Calculated properties

With r²SCAN+U, we obtain for Fe(SO<sub>4</sub>)<sub>2</sub> [P1] a C<sub>45</sub> of 0.6 GPa, a C<sub>46</sub> of -1.8 GPa and a C<sub>56</sub> of 4.8 GPa.
With r²SCAN, we obtain for the Sr-Co-Rh-In compound Sr<sub>2</sub>CoRhIn<sub>4</sub> [Amm2] a Co 3d PDOS per atom integrated over occupied states of 7.8, an E<sub>F</sub>-referenced center of mass of the occupied Co 3d partial DOS of -2.06 eV, a Rh 4d PDOS per atom integrated over occupied states of 8.6, an E<sub>F</sub>-referenced center of mass of the occupied Rh 4d partial DOS of -1.94 eV, an In 5s PDOS per atom integrated over occupied states of 1.3 and an E<sub>F</sub>-referenced center of mass of the occupied In 5s partial DOS of -5.55 eV.
With r²SCAN, we obtain for Sr3Al3N5 [P-1] a shear modulus μ of 57.5 GPa, an elastic modulus of 147 GPa, a negative ratio of transverse to axial strain of 0.28, a density ρ of 4.26 g/cm³, a bulk modulus of elasticity of 112 GPa and a universal elastic anisotropy (A<sub>U</sub>) of 1.2.
With r²SCAN, we obtain for the Sc-Fe-Cu compound Sc<sub>2</sub>FeCu [P4/mmm] an orbital-resolved DOS at E<sub>F</sub> for Sc 3d (eV⁻¹ per Sc atom) of 0.73, an orbital-resolved DOS at E<sub>F</sub> for Fe 3d (eV⁻¹ per Fe atom) of 1.39 and an orbital-resolved DOS at E<sub>F</sub> for Cu 3d (eV⁻¹ per Cu atom) of 0.10.
Calculations on the Er-V-Al compound ErV<sub>2</sub>Al<sub>20</sub> [Fd-3m] with r²SCAN yield a C<sub>abs</sub>/V of a small sphere in water (400–700 nm) of 9.8 μm²/μm³ and a C<sub>abs</sub>/V of a small sphere in water (700–1350 nm) of 2.4 μm²/μm³.
With r²SCAN+rVV10, we obtain for TaNbCS2 [P3m1] an average QTAIM charge of Ta of 1.96 e, an average QTAIM charge of Nb of 1.78 e, an average QTAIM charge of C of -1.97 e and an average QTAIM charge of S of -0.89 e.
With r²SCAN, we obtain for the Sr-Au-In compound Sr<sub>3</sub>Au<sub>2</sub>In<sub>3</sub> [Cmcm] a worst-axis resistivity scaling figure of merit ρ<sub>0</sub> × λ of 40.1 ×10⁻¹⁶ Ω m².
With r²SCAN, we obtain for LaRhAsN [P4/nmm] a spectral reflectance R(λ) at 450 nm of 35 %, a spectral reflectance R(λ) at 550 nm of 33 %, a spectral reflectance R(λ) at 633 nm of 31 % and a spectral reflectance R(λ) at 650 nm of 32 %.